DFT results

Ir$_{2}$CoW (Amm2), Ir-193 Mossbauer data by DFT (r2SCAN) → average Mössbauer isomer shift (IS) referenced to iridium metal 0.85 mm/s
chalcopyrite AgInSe2 (I-42d) by r2SCAN+rVV10 → effective mass of electrons in the (001) plane 0.079 mₑ, electron m* (∥ c) 0.064 mₑ